[MACE-MPA-0 (machine-learned potential)] CdFe3N4 in Pc: lowest zone-center optical phonon frequency (negative if imaginary) = 61.64 cm^-1
[MACE-MPA-0 (machine-learned potential)] Fe3Ni4 in R3: lowest zone-center optical phonon frequency (negative if imaginary) = 142.0 cm^-1
[SevenNet-0 (machine-learned potential)] Pt7LiCu4 in Pmm2: lowest zone-center optical phonon frequency (negative if imaginary) = 40.97 cm^-1
[SevenNet-0 (machine-learned potential)] CaMgCu2Al2 in P-3m1: lowest zone-center optical phonon frequency (negative if imaginary) = 88.23 cm^-1
[PBEsol] MgY2Pd3 in P4/mmm: lowest zone-center optical phonon frequency (negative if imaginary) = 71.06 cm^-1
[SevenNet-0 (machine-learned potential)] HfFeSb in P63mc: lowest zone-center optical phonon frequency (negative if imaginary) = 74.67 cm^-1
[r2SCAN] mercury tetraborate in Cmcm: lowest zone-center optical phonon frequency (negative if imaginary) = 79.72 cm^-1
[BEEF-vdW] TaRuCo2 in P4/mmm, -1.2% uniaxial strain along [100]: lowest zone-center optical phonon frequency (negative if imaginary) = 135.9 cm^-1
[LDA] Ba2MgSeO6 in Fm-3m: lowest zone-center optical phonon frequency (negative if imaginary) = 142.3 cm^-1
[PBEsol] HfMnRhCo in F-43m: lowest zone-center optical phonon frequency (negative if imaginary) = 177.4 cm^-1
[PET-OMat-S (machine-learned potential)] Nb4Mo3Ir2 in P-3m1: lowest zone-center optical phonon frequency (negative if imaginary) = 81.29 cm^-1
[rigid-ion Morse (force field)] Ba2Al2O5 in P4/mmm: lowest zone-center optical phonon frequency (negative if imaginary) = 105.1 cm^-1